Calculated properties

crystal	symmetry	system	theory	remark	ΔEB(Cl 2p) relative to Cl_O (q = +1) [eV]
monoclinic ZrO2	P21/c	Cl on O's site next to La on Zr's site, charge +2, on the O site with 3 Zr at 2.05 to 2.16 Å, atom: Cl with 2 O at 1.81 to 2.05 Å, 3 Zr at 2.51 to 3.23 Å and 1 La at 2.85 Å, part of the defect	PBEsol ΔSCF on r²SCAN geometries	such values missed their lab check, which had only other elements	1.92